When orthorhombic perovskite CdSnO₃ is calculated with mBJ, the hole effective mass mh* harmonically averaged over directions is 2.229 mₑ. We ran PBEsol on C1 Fe2 In2 Se1 [P4mm, tetragonal] and found that its computed band-gap energy is 0.0 eV.